Simulation summary

Ge vacancy near the GeO2/Ge(001) interface, d = 7.9 Å into Ge from interface 1, 4 bonded Ge neighbours
functional: hybrid DFT (HSE06)
remark: one site in one model; not converged with the cell's size; this method missed its lab check
defect level (-1/-2) above EV of a-GeO2: 3.70 eV
Ec − E(-1/-2), amorphous GeO2: 1.49 eV